DFT results

* baddeleyite-type hafnium oxide, complex formed by Si incorporated on the Hf sublattice and an O monovacancy: hybrid DFT (HSE06) (remark: shallow levels aren't counted) maximum stable charge 2 e
* Hf3Ge2 (P4/mbm), isolated As solute atom: DFT (r2SCAN) (remark: it replaces Ge) solution energy E_sol at solute saturation 0.04 eV, solute relaxation volume -0.6 Å³ per solute atom
* ordered Hf0.5Zr0.5O2 (Pc), complex formed by Ga incorporated on the Hf sublattice and La incorporated on the Zr sublattice, ordered alloy phase: hybrid DFT (HSE06) (remark: the host may rearrange around Ga_Hf–La_Zr(0)) metastable trap level Et − Ev (0/1-) 1.75 eV, metastable trap depth Ec − Et (0/1-) 3.83 eV
* A-type lanthanum oxide, complex formed by N incorporated on the O sublattice and Si incorporated on the La sublattice: DFT (r2SCAN) (remark: N_O–Si_La(+6) may not be converged; N_O–Si_La(+5) may not be converged) trap level Et − Ev (6+/5+) 0.35 eV
* ordered CdSiAs0.5P1.5 (C2), Nb incorporated on the Si sublattice: r2SCAN with HSE06 band edges no-phonon line energy for electron trapping by the defect in charge state +1 1.14 eV, reorganisation energy λ for electron capture by a centre of charge +1 0.10 eV, peak emission energy Eem for electron capture at charge +1 (if radiative) 1.05 eV, emission FWHM at room temperature for electron capture in charge state +1 0.17 eV
* ordered Cd0.5Zn0.5O (Pna2_1), (100) slab, CdZnO termination above O, from the bulk band edges: DFT (r2SCAN) electron affinity χ 5.35 eV
* CdCl2 (cadmium chloride) (R-3m): r2SCAN+rVV10 strain ε of the layer when freed from the bulk -0.3 %, bulk interlayer spacing 5.82 angstrom, closest interlayer contact distance 3.68 angstrom
* AgAlSiSe4 (I-4), B incorporated on the Si sublattice, under the most favorable growth conditions for the defect: r2SCAN+rVV10 with HSE06 band edges defect formation energy ΔHD,q (q = 0, EF = EV) 1.30 eV, defect formation energy ΔHD,q (q = -1, EF = EV) 1.51 eV